crystal	symmetry	system	theory	remark	result
hexagonal close-packed Zn	-	(101̄0) surface plane, t_film = 13.6 Å	PBEsol	-	mean distance to the nearest neighbour 2.586 Å; distance between the film's outermost nuclei 11.54 Å; shortest distance between two atoms 2.586 Å
rhombohedral ZnIn₂S₄	-	neutral S vacancy (next to 4 In), calculated in a cell of 28 atoms	PBE+D3(BJ)	-	mean outward shift of the defect site's first shell of neighbours -0.260 Å; largest shift of a host atom 1.121 Å
CaCl2-type CaBr₂	-	(001) surface plane, t_film = 4.3 Å	optB86b-vdW	-	computed band gap 4.8 eV
InGa₃O₆	Cm, #8	neutral Ga vacancy (site 1 of 3), pure-element reservoirs, 30-atom supercell	SevenNet-l3i5 (machine-learned potential)	-	defect formation energy 8.7 eV
InGaSe₂	P3̄m1, #164	2D sheet, 1 ML	LDA	doubtful	electron affinity 4.8 eV
Al₃P₂Sb	Imm2, #44	-	PET-MAD-S 1.6 (machine-learned potential)	-	volume 23 Å³ per atom
ScZnAlO4	R3m	Hg substituting for Al, 1 in 4	PBE	doubtful: it includes the strain energy of another functional's geometry	substitution energy 8.1 eV
ScGaGeSiO₇	P1, #1	Sn dopant on a Ge site, on 1 of 4 sublattice sites	r2SCAN+rVV10	-	substitution energy 0.5 eV
Cs₅Sr₂Sb₃	I4/mmm, #139	-	AM05	-	energy of formation -0.7 eV per atom
ScAlO3	R3c	(11-20) surface, 10.2 Å film	PBE	-	computed band gap 3.9 eV
CuBi	P63/mmc	Mg substituting for Bi, 1 in 16	PBEsol	doubtful: the average over energy may be far from the value at the Fermi level itself, and can even change the other way	density of states within about 0.4 eV of the Fermi level 0.385 states/eV per atom
LiGaSe2	R3m	(11-20) surface, 10.1 Å film	PBE	-	mean distance to the nearest neighbour 2.391 Å; distance between the film's outermost nuclei 9.126 Å; shortest distance between two atoms 2.282 Å
rhombohedral Sb₂Se₃	R3̄m, #166	2D sheet, 2 layers thick	PBE+D3(BJ)	-	cleavage energy 0.4 J/m²
InGa2AlP4	Cm	-	PET-MAD-S 1.6 (machine-learned potential)	-	volume 22 Å³ per atom
Ag₂AlGaTe₄	I4̄, #82	neutral Al self-interstitial, pure-element reservoirs, 32-atom supercell	r2SCAN+D3(BJ)	doubtful: it includes the strain energy of another functional's geometry	defect formation energy 1.2 eV
CaGa₄O₇	C2/c, #15	neutral Ga vacancy (site 1 of 2), pure-element reservoirs, 24-atom supercell	PBEsol	doubtful: it includes the strain energy of another functional's geometry	defect formation energy 9.6 eV